We ran transition-state theory on HSE06-D3(BJ)//r2SCAN+rVV10 on the reaction O-SiMe2(NMe2)* + H → O-SiMe(NMe2)* + CH4 (ligand's removal by a hydrogen atom; following O-H* + SiMe2(NMe2)2 → O-SiMe2(NMe2)* + HNMe2; the grafted Si is bonded to one O of the surface) on hydroxylated α-cristobalite SiO2(101) with 4.9 single silanols per nm² (surface supercell of 1.63 nm²) (remark: not checked against measurements) and found that its log₁₀ of the rate of crossing the barrier from the gas, per free site, in s⁻¹, at p = 1 Torr and T = 100 °C is -11.7, its log₁₀ of the rate of crossing the barrier from the gas, per free site, in s⁻¹, at p = 1 Torr and T = 200 °C is -8.1, its log₁₀ of the rate of crossing the barrier from the gas, per free site, in s⁻¹, at p = 1 Torr and T = 300 °C is -5.8 and its log₁₀ of the rate of crossing the barrier from the gas, per free site, in s⁻¹, at p = 1 Torr and T = 400 °C is -4.1.
When the etch step (*Si)2(*SiH)SiH + HCl(g) → (*Si)2SiHCl + *SiH2 (HCl breaking the Si-Si dimer bond; biaxially strained by -2%) on Si(100)(2×1) with two H atoms per dimer (one on each Si) (in-plane cell area of 1.14 nm²) is calculated with transition-state theory on RPBE//r2SCAN+rVV10 (remark: r2SCAN+rVV10 missed its lab check on barriers), the base-10 logarithm of the reaction rate in s⁻¹ per unoccupied site, starting from the gaseous reactant at 1 Torr and 25 °C is -24.0, the base-10 logarithm of the reaction rate in s⁻¹ per unoccupied site, starting from the gaseous reactant at 1 Torr and 250 °C is -12.3 and the base-10 logarithm of the reaction rate in s⁻¹ per unoccupied site, starting from the gaseous reactant at 1 Torr and 600 °C is -6.0.